According to PET-OMAD-S (machine-learned potential), Pb3CdSe2Te2 (R-3m) has a c44 of 34.67 GPa, an isotropic Poisson ratio (VRH) of 0.288, a longitudinal sound speed in the polycrystalline material of 3.155 km s⁻¹, a vt (polycrystal) of 1.722 km s⁻¹ and a θD from elastic constants of 185.9 K. According to PBEsol, ZrTa2CN2 (I4mm, tetragonal) has a c44 of 125.8 GPa, an unscreened plasma energy in the basal plane of 9.182 eV, a basal-plane ρλ of 5.519 10⁻¹⁶ Ω m², an isotropic Poisson ratio (VRH) of 0.259, a longitudinal sound speed in the polycrystalline material of 6.496 km s⁻¹ and a vt (polycrystal) of 3.704 km s⁻¹. At the MACE-MPA-0 (machine-learned potential) level, TiNbSb (I4mm, tetragonal) shows a c44 of 71.84 GPa, an isotropic Poisson ratio (VRH) of 0.298, a longitudinal sound speed in the polycrystalline material of 5.554 km s⁻¹, a vt (polycrystal) of 2.978 km s⁻¹ and a θD from elastic constants of 373.1 K. At the PET-OMAD-S (machine-learned potential) level, Ti5NbRh2 (P-4m2, tetragonal) shows a c44 of 46.12 GPa, an isotropic Poisson ratio (VRH) of 0.358, a longitudinal sound speed in the polycrystalline material of 5.392 km s⁻¹, a vt (polycrystal) of 2.536 km s⁻¹ and a θD from elastic constants of 341.3 K. At the MACE-MPA-0 (machine-learned potential) level, LaScAs (P4/nmm, tetragonal) shows a c44 of 26.32 GPa, an isotropic Poisson ratio (VRH) of 0.259, a longitudinal sound speed in the polycrystalline material of 4.188 km s⁻¹, a vt (polycrystal) of 2.388 km s⁻¹ and a θD from elastic constants of 272.2 K. According to PET-OMAD-S (machine-learned potential), 2H-AuAlO2 (P63/mmc) has a c44 of 44.17 GPa, an isotropic Poisson ratio (VRH) of 0.309, a longitudinal sound speed in the polycrystalline material of 5.538 km s⁻¹, a vt (polycrystal) of 2.911 km s⁻¹ and a θD from elastic constants of 435.1 K. According to PET-OMAD-S (machine-learned potential), ScPt2In (P4/mmm, tetragonal) has a c44 of 51.84 GPa and an isotropic Poisson ratio (VRH) of 0.362. According to PET-MAD-S 1.6 (machine-learned potential), LiSr2CuAs2 (P-6m2) has a c44 of 36.95 GPa, an isotropic Poisson ratio (VRH) of 0.185, a longitudinal sound speed in the polycrystalline material of 4.659 km s⁻¹, a vt (polycrystal) of 2.896 km s⁻¹ and a θD from elastic constants of 334.6 K.